Simulation summary

compound & system & method & nearest-neighbor Ru-O distance (charge state +2) [Å] & magnitude of the Ru displacement from its lattice site for defect charge +2 [Å] & nearest-neighbor Ru-O distance (charge state +1) [Å] & magnitude of the Ru displacement from its lattice site for defect charge +1 [Å] & nearest-neighbor Ru-O distance (charge state 0) [Å] & magnitude of the Ru displacement from its lattice site for defect charge 0 [Å] \\
\hline
ferroelectric strontium bismuth tantalate & Ru$_{\mathrm{Bi}}$ & HSE06 hybrid DFT & 1.78 & 0.51 & 1.86 & 0.44 & 1.96 & 0.41 \\